{"formula": "Ca2SeSiTe3", "sg": "Amm2", "xc": "PBEsol+D3(BJ)", "remark": "doubtful: it includes the strain energy of another functional's geometry", "energy of mixing from Ca2SiSe4 and Ca2SiTe4 in the Cmmm structure [meV/atom]": 31.91}